When Cd3Hg3S4Se2 (P1) (2 + 2 superlattice) is calculated with r2SCAN, the median energy of the optical transitions is 3.854 eV. When Ti2CdAu (P21/m) (2 + 2 superlattice) is calculated with MACE-MPA-0 (machine-learned potential), the shear modulus (Hill average) is 40.68 GPa, the Young's modulus (Hill average) is 109.4 GPa, the Poisson's ratio (Hill average) is 0.345, the longitudinal speed of sound in a polycrystal is 4.243 km/s, the transverse speed of sound in a polycrystal is 2.065 km/s and the elastic Debye temperature is 265.4 K. We ran MACE-MPA-0 (machine-learned potential) on Zr₄IrCu (P4/mmm) and found that its elastic constant C44 is 72.13 GPa, its highest zone-centre vibration of the computed cell is 208.8 cm⁻¹, its Poisson's ratio (Hill average) is 0.344, its longitudinal speed of sound in a polycrystal is 4.934 km/s, its transverse speed of sound in a polycrystal is 2.408 km/s and its elastic Debye temperature is 299.2 K. When IrSiP (Pmn2₁) is calculated with PET-OMAD-S (machine-learned potential), the bulk modulus is 192 GPa. When Sc2AsS (R-3m) is calculated with PBEsol, the elastic Debye temperature is 473.9 K. When Zr₈Co₂IrPt (P422) (superlattice, 1/1 stacking) is calculated with MN12-L, the density of states within about 0.4 eV of the Fermi level is 1.149 states/eV per atom. We ran LDA on BaCaMg₄Sb₄ (Cmmm) (superlattice, 1/1 stacking) (remark: doubtful: the gap is so narrow that the bands may be inverted) and found that its mean electron mass is 0.20 electron masses. We ran PET-OMat-S (machine-learned potential) on Cs₂MnCdBr₆ (P3̄m1) (superlattice, 1/1 stacking) and found that its energy of formation is -1.40 eV per atom. We ran r2SCAN on Cr₄CoNiB₄ (Pmmn) (superlattice, 2/2 stacking) and found that its energy of formation is -0.25 eV per atom. We ran r2SCAN on Bi2TaNbO8 (P-1) (2 + 2 superlattice) and found that its mean distance from Nb to its 6 nearest neighbours is 2.018 Å. When LaAg2Pb2 (I4/mmm) is calculated with PBEsol+D3(BJ), the density of states within about 0.4 eV of the Fermi level is 0.371 states/eV per atom. When Pd₃S (Cmcm) is calculated with HSE06, the calculated band gap is 0.00 eV. When ZrSnGe₂O₈ (Cmmm) (superlattice, 2/2 stacking) is calculated with MACE-MPA-0 (machine-learned potential), the volume is 11.3 Å³ per atom. We ran PBEsol on SrCaIr2O6 (Amm2) (1 + 1 superlattice) and found that its calculated band gap is 0.00 eV. When LuHBr₂ (P6₃/mmc) is calculated with LDA (remark: doubtful: it includes the strain energy of another functional's geometry), the energy of formation is -1.77 eV per atom. When Y₁₀BC (P2₁/m) (superlattice, 2/2 stacking) is calculated with PBEsol, the volume is 27.2 Å³ per atom.